Calculated properties

When ZrTiAs₂ [R3̄m, No. 166] is calculated with PBEsol+DMFT, the maximum PM-phase persistent d-shell moment is 0.227 μ_B, the maximum equal-time d-shell moment is 1.617 μ_B and the mass enhancement m*/m is 1.208.